rhombohedral V₅Al₂C₃ in R-3m, No. 166 / DFT-PBEsol / E_form -0.6 eV/atom
rhombohedral Nb₈Te₃ in R-3m, No. 166 / rev-vdW-DF2 / E_form 0.2 eV/atom
tetragonal CdZnSnSe₄ in I-4, No. 82 / PET-OMat-S (machine-learned potential) / E_form -0.5 eV/atom
tetragonal BaYAs in I4/mmm, No. 139 / WC (remark: doubtful: it includes the strain energy of another functional's geometry) / E_form -1.0 eV/atom
tetragonal Cu₃ZnAl₂ in P4/mmm, No. 123 / DFT (LDA) (remark: doubtful: it includes the strain energy of another functional's geometry) / E_form -0.2 eV/atom
rhombohedral TlSiP in R3m, No. 160 / DFT-PBEsol / E_form 0.2 eV/atom
orthorhombic Co₃Ni₃Pt₂ in Pmmm, No. 47 / DFT-PBEsol / E_form -0.1 eV/atom
monoclinic Pb₂S₃ in P2₁/c, No. 14 / DFT-PBEsol / E_form -0.2 eV/atom
tetragonal Rh₄Ni₂In₂BC in I4/mmm, No. 139 / DFT-r2SCAN / E_form -0.3 eV/atom
monoclinic zinc molybdate in C2/c, No. 15 / r2SCAN+rVV10 / E_form -2.0 eV/atom [lab value: ZnMoO4 (P-1): formation enthalpy = -1139.7 kJ/mol]
rhombohedral Pd₂Se₃ in R-3m, No. 166 / rev-vdW-DF2 / E_form -0.3 eV/atom
cubic MoCr₄Mg in F-43m, No. 216 / DFT-PBEsol / E_form 0.2 eV/atom